DFT results

Compound & Space group & Method & r2SCAN energy distance from E_F to the closest Weyl or Dirac node [eV] & r2SCAN Weyl node separation Δk for the nodes nearest E_F [Å⁻¹] \\
\hline
TaAs & #109 & r2SCAN with spin-orbit coupling & 0.00 & 0.059 \\